Simulation summary

PBEsol on r2SCAN geometries run on clean TiN(100) after replacing N with 2 O at 2.8 nm⁻², recoil ejection of O from the surface, 0.71 nm² slab at 0 K, outermost O launched along the outward normal, 1 bond to substrate Ti (remark: not checked against measurements) finished: E_removal (neutral O to infinite separation, unrelaxed) = 8.03 eV